First-principles data

| Crystal | Symmetry | System | Method | Result |
|---|---|---|---|---|
| rubidium aluminate(110) surface | I-42d | 15.8 Å slab | HSE06 | mean distance to the nearest neighbour 2.013 Å; distance between the film's outermost nuclei 14.98 Å; shortest distance between two atoms 1.661 Å |
| Mg3PtAu2(110) surface | P4/mmm | 11.2 Å slab | r2SCAN | mean distance to the nearest neighbour 2.732 Å; distance between the film's outermost nuclei 9.181 Å; shortest distance between two atoms 2.603 Å |
| RbAuCdS2(001) surface | Pcca | 3.5 Å slab | r2SCAN | mean distance to the nearest neighbour 2.552 Å; distance between the film's outermost nuclei 2.685 Å; shortest distance between two atoms 2.326 Å |
| 1T-niobium ditelluride | - | two-dimensional (2D) nanosheet, 1L | r2SCAN+D3(BJ) | mean distance to the nearest neighbour 2.801 Å; height between the outermost atoms 3.658 Å; lattice constant a 3.676 Å |